Calculated properties

SrAu7In2Si2 in No. 12 by r²SCAN -> NN Au–Si separation 2.40 Å, NN Au–In separation 2.67 Å, NN Sr–Si separation 3.29 Å
CuZn6Ga in No. 123 by r²SCAN -> NN Cu–Zn separation 2.66 Å, first-neighbor distance r(Zn–Zn) 2.66 Å, NN Zn–Ga separation 2.70 Å
Sr2TcH6 in Fm-3m by r²SCAN -> NN Tc–H separation 1.78 Å, NN Sr–H separation 2.72 Å
Ba3CoN3 in No. 176 by r²SCAN -> NN Co–N separation 1.79 Å, NN Ba–N separation 2.76 Å
Pd2ZrGa in No. 225 by r²SCAN -> NN Pd–Ga separation 2.78 Å, NN Pd–Zr separation 2.78 Å
Ca4Rh8P7 in No. 11 by r²SCAN -> NN Rh–P separation 2.26 Å, NN Ca–P separation 2.74 Å
Sc5Hf5Si6 in Amm2 by r²SCAN -> NN Sc–Si separation 2.70 Å, NN Hf–Si separation 2.71 Å
Ba2MnPoO6 in No. 225 by r²SCAN+U -> NN Mn–O separation 1.95 Å, NN Po–O separation 2.19 Å, NN Ba–O separation 2.93 Å
KTiIO6 in No. 149 by r²SCAN -> NN I–O separation 1.89 Å, NN Ti–O separation 1.97 Å, NN K–O separation 2.75 Å
Mn2RhAu6 in No. 12 by r²SCAN -> NN Mn–Rh separation 2.73 Å, first-neighbor distance r(Au–Au) 2.77 Å, NN Mn–Au separation 2.78 Å
Ta8Tc in No. 139 by r²SCAN -> NN Ta–Tc separation 2.78 Å, first-neighbor distance r(Ta–Ta) 2.82 Å
LaMg4Al2 in Cmmm by r²SCAN -> first-neighbor distance r(Al–Al) 2.53 Å, NN Mg–Al separation 2.82 Å, NN La–Al separation 3.42 Å
La2Pd4Ga3Bi in No. 115 by r²SCAN -> NN Pd–Ga separation 2.47 Å, NN Pd–Bi separation 2.74 Å, NN La–Pd separation 3.35 Å
Rb2PdBr4Cl2 in No. 139 by r²SCAN+rVV10 -> NN Pd–Cl separation 2.34 Å, NN Pd–Br separation 2.48 Å, NN Rb–Cl separation 3.59 Å
TbPaSe4 in No. 12 by r²SCAN+rVV10 -> NN Pa–Se separation 2.73 Å, NN Tb–Se separation 2.86 Å
TiCuGeSi in No. 129 by r²SCAN -> NN Cu–Si separation 2.39 Å, first-neighbor distance r(Ge–Ge) 2.57 Å, NN Ti–Si separation 2.67 Å